Computed values

DFT-r2SCAN predicts that BiOBr [Pnma] (+2.25% biaxial strain in the (001) plane) has a static ε$_{r}$ of 30.6.

DFT (LDA) gives ordered AlP$_{0.5}$As$_{0.5}$ [P3m1] (under uniaxial strain of +3% in the [0001] direction) a static ε$_{r}$ of 11.1.

DFT-PBEsol predicts that Na$_{2}$Cd$_{3}$Te$_{4}$ [P-43m] (at p = 0.5 GPa) (remark: doubtful) has a static ε$_{r}$ of 10.6.

PBEsol+U predicts that ordered Mg$_{0.5}$Zn$_{0.5}$Se [P3m1] (under uniaxial strain of +1% in the [1-100] direction) has a static ε$_{r}$ of 8.8.

DFT-PBEsol gives AgLaO2 [P63/mmc] a static ε$_{r}$ of 11.7.

Experimentally, MgO (Fm-3m) has a static permittivity of 9.65 (cubic, 298 K). DFT-PBEsol predicts that B1 MgO has a static ε$_{r}$ of 10.0.

Experimentally, unstrained BeO (P63mc) has a static permittivity of 6.9. DFT-PBEsol gives wurtzite BeO [P6$_{3}$mc] (+0.5% (0001) biaxial strain) a static ε$_{r}$ of 7.2.

DFT-PBEsol predicts that Cd2ZnS2Se [Imm2] (-2.4% uniaxial strain along [010]) (remark: doubtful) has a static ε$_{r}$ of 10.1.